| Compound | Space group | Case | Method | Remark | Effective mass of electrons [mₑ] | measured |
|---|---|---|---|---|---|---|
| monoclinic CCl₃F₃Ge | C2/m | - | HSE06+D3(BJ) | doubtful | 2.25 | - |
| triclinic AgI₆Na | P-1 | (001)-plane biaxial strain: +0.75% | GLLB-SC | - | 1.15 | - |
| orthorhombic Li₃NbS₂Se₂ | Cmm2 | (100)-plane biaxial strain: +1.6% | SCAN | - | 1.81 | - |
| Ge2N2O | Cmc21 | -2% uniaxial strain along [010] | GGA-PBEsol | - | 0.32 | - |
| orthorhombic CdO₄SnZn | Pmma | -3% uniaxial strain parallel to [001] | GGA-PBEsol | - | 0.16 | - |
| CsSrP | P4/nmm | - | LDA (VWN) | - | 0.23 | - |
| monoclinic C₆H₅NO₃ | P2₁/m | under 1 GPa pressure | DFT-LDA | - | 2.14 | - |
| MgB2GeO6 | R-3 | +1.5% shear strain between [1-100] and [0001] | TM | - | 1.06 | - |
| NOClF4 | I4cm | at 1 GPa | PBEsol+D3(BJ) | - | 1.86 | - |
| fcc Ar | - | - | rVV10 | - | 0.53 | electron mass 0.45 m_e (solid, from Wannier series of CH3I impurity, impurity exciton spectra) |
| rhombohedral ordered In₀.₆Al₀.₄P₀.₆As₀.₄ | R3m | under biaxial strain of -3.6% in the (0001) plane, other dimensions fixed | N12 | doubtful | 0.10 | - |
| fcc Xe | - | - | r2SCAN+rVV10 | - | 0.38 | - |
| tetragonal BeMnS₂ | I-42d | - | GGA-PBEsol | - | 2.48 | - |
| monoclinic Au₂CO₃ | P2₁/m | - | TASK | - | 0.92 | - |
| triclinic C₂₀H₁₄MnO₁₀ | P-1 | - | HSE | doubtful | 3.76 | - |
| SnCdSeTe | P63mc | - | AK13 | - | 0.21 | - |
| C3H3BrN2Se3 | P21/m | - | DFT-LDA | - | 1.64 | - |
| triclinic C₈H₇BrO₂ | P-1 | under 2 GPa pressure | DFT-LDA | - | 5.25 | - |
| orthorhombic Bi₂O₂S | Pnnm | under biaxial strain of +1.5% in the (100) plane, other dimensions fixed | rSCAN | - | 0.23 | - |
| orthorhombic Mg₂PbSe₂Te | Immm | +1.5% uniaxial strain parallel to [001] | HSE | - | 0.30 | - |
| rhombohedral CGe | R3m | lattice parameters set to SiC values | r²SCAN | - | 0.39 | - |
| monoclinic C₃HClTe₃ | P2₁/c | - | DFT-LDA | - | 1.23 | - |
| trigonal Pt₂S₃Se₃Sn | P3m1 | (0001)-plane biaxial strain: -0.8% | DFT-LDA | - | 0.46 | - |
| monoclinic ordered Mg₂SI₁.₅Br₀.₅ | Cm | lattice parameters set to Mg₄Se₂I₃Br values | HSE06+D3(BJ) | doubtful | 0.42 | - |